Computed values

| compound | symmetry | theory | remark | formation energy per atom [eV per atom] |
|---|---|---|---|---|
| Sr2AsI | R-3m | RPA@r2SCAN | - | -1.73 |
| IrNiSi | P4/nmm | WC | doubtful: it includes the strain energy of another functional's geometry | -0.50 |
| Sr2PbH8 | C2/m | RPA@r2SCAN | - | 0.02 |
| CoTi2Te4 | C2/m | r²SCAN | - | -0.57 |
| ZrW2Se4Te2 | P3m1 | LDA | doubtful: it includes the strain energy of another functional's geometry | -0.56 |
| CoFe2Se4 | C2/m | vdW-DF2 | doubtful | -0.18 |
| CuPd2In2 | P-3m1 | r²SCAN | - | -0.37 |
| ScRh4Al3 | Pmmm | WC | doubtful: it includes the strain energy of another functional's geometry | -1.07 |